DFT results

SiMe3Cl adsorbed on bare anatase TiO2(001), coverage 0.78 × 10¹⁴ cm⁻², molecular state | r2SCAN+rVV10 (remark: the real surface's reconstruction is left out; the surface is metastable, as it has a lower form; at best metastable, as a reacted form is lower in r2SCAN+rVV10) | shortest bond from adsorbate Cl to surface Ti 2.67 Å | largest change in Si-Cl bond length on adsorption 0.058 Å